ωB97M-V/SMD//B3LYP-D4 gives the aqueous cleavage of the Si-N bond of SiF3-N(SiH3)2 (a cluster model of silicon nitride) by acetic acid (associative pathway, 3 additional explicit waters, etchant concentration 1 mol/L) (remark: this method missed its lab check) an electronic energy of the fourth transition state relative to the separated reactants (Si-O forms and 3 H transfers) of -35.0 kJ/mol, an E_rel of intermediate 4 (adduct, electronic energy, zero at isolated reactants) of -75.5 kJ/mol, an electronic energy of the fifth transition state relative to the separated reactants (Si-N breaks and H transfer) of -39.4 kJ/mol and an electronic energy of the product complex relative to the isolated reactants of -69.9 kJ/mol.